When NaYIr3Si3 in No. 129 is calculated with r2SCAN, the mass density is 9.25 g/cm3, the cohesive energy of the solid is 6.00 eV atom⁻¹ and the density of states at the Fermi energy is 0.269 per eV per atom.
When ScTi8O6 in P2/m is calculated with r2SCAN, the bulk modulus K is 178 GPa.
We ran r²SCAN+rVV10 on Tl2ZnTe2 in Ibam and found that its formation energy per atom is -0.37 eV atom⁻¹.
When CsLi2Pt6In9 in No. 129 is calculated with r2SCAN, the formation energy per atom is -0.51 eV atom⁻¹.
We ran r2SCAN on a (010)-oriented Ru3Al2Si surface in No. 65 and found that its surface formation energy is 2.44 J/m².
We ran r²SCAN+rVV10 on Li2CuI3 in No. 36 and found that its magnetic moment per atom is 0.00 μB per atom.
When Al2PI2Br in I-42d is calculated with r2SCAN, the modulus of rigidity is 14 GPa and the Young modulus is 33 GPa.
When Sc5Ir4Si10 in P4/mbm is calculated with r2SCAN, the formation energy per atom is -0.90 eV atom⁻¹.
When a (110)-oriented rubidium dititanate surface in No. 12 is calculated with r2SCAN, the surface formation energy is 0.50 J/m².
When Hf2Zr2NbC4N in No. 194 is calculated with r2SCAN, the average volume per atom is 12.2 Å^3/atom.
We ran r2SCAN on K2Pt in No. 140 and found that its formation energy per atom is -0.01 eV atom⁻¹.
When a (10-12)-oriented tungsten hexaazide surface in No. 147 is calculated with r²SCAN+rVV10 (remark: perhaps lowered by a distortion), the surface formation energy is 0.15 J/m².
We ran OFR2 on MnCo3Ga4 in No. 229 and found that its formation energy per atom is -0.17 eV atom⁻¹.
When BaPt5 in No. 191 is calculated with r2SCAN, the magnetic moment per atom is 0.00 μB per atom.
When Lu2MgHfO6 in No. 14 is calculated with r2SCAN, the magnetic moment per atom is 0.00 μB per atom.
When cesium tellurate in No. 62 is calculated with r2SCAN, the mass density is 4.54 g/cm3, the signed distance to the hull of all other phases (positive above) is -114 meV atom⁻¹ and the cohesive energy of the solid is 3.67 eV atom⁻¹.
When arsenic(III) telluride in No. 5 is calculated with r²SCAN+rVV10, the mass density is 5.59 g/cm3, the signed distance to the hull of all other phases (positive above) is 43 meV atom⁻¹ and the cohesive energy of the solid is 2.69 eV atom⁻¹. In experiments on As2Te3 (C2/m), the density is 6 g/cm³ (300 K) and the cohesive energy is 2.64 eV per atom (heats of formation).
When BaYCuTe3 in No. 63 is calculated with r2SCAN, the mass density is 5.89 g/cm3, the signed distance to the hull of all other phases (positive above) is -29 meV atom⁻¹ and the cohesive energy of the solid is 4.29 eV atom⁻¹.
We ran r2SCAN on Ti3NbGaGe7 in No. 25 and found that its bulk modulus K is 123 GPa.
When (H3O)Ti2O3(HF)F3·2H2O in No. 2 is calculated with r²SCAN+rVV10, the mass density is 2.47 g/cm3, the signed distance to the hull of all other phases (positive above) is 55 meV atom⁻¹ and the cohesive energy of the solid is 4.47 eV atom⁻¹.
We ran r2SCAN on SnV4O12 in R-3 and found that its magnetic moment per atom is 0.00 μB per atom.
When MnGaO3 in C2/m is calculated with r2SCAN, the formation energy per atom is -2.04 eV atom⁻¹.
When corundum-type iridium sesquioxide is calculated with HSE06, the magnetic moment per atom is 0.00 μB per atom.
We ran r2SCAN on Li4Ba3Cu2Ge2SiS12 in No. 5 and found that its magnetic moment per atom is 0.00 μB per atom.
We ran r2SCAN on Zr2Be2C3 in R-3m and found that its average volume per atom is 10.5 Å^3/atom.
When (H3O)PbFe5(HSO4)6(SO4)6 in No. 1 is calculated with r²SCAN+U+rVV10, the Young modulus is 49 GPa.
We ran r2SCAN on the (001) surface of Sr3GeO in Pnma (remark: perhaps lowered by a distortion) and found that its surface formation energy is 0.64 J/m².
We ran r2SCAN on the (111) surface of Re3B4 in Cmcm and found that its WF is 5.07 eV.
We ran r2SCAN on columbite iron(II) niobate and found that its mass density is 5.47 g/cm3, its signed distance to the hull of all other phases (positive above) is -19 meV atom⁻¹ and its cohesive energy of the solid is 6.43 eV atom⁻¹.
We ran r²SCAN+rVV10 on Lu2BiO2 in No. 38 and found that its magnetic moment per atom is 0.00 μB per atom.
When Ta2Fe3AlSb in Pnma is calculated with HSE06, the computed energy gap is 1.31 eV.
When Ca3GeI2 in No. 12 is calculated with r²SCAN+rVV10, the average volume per atom is 32.7 Å^3/atom.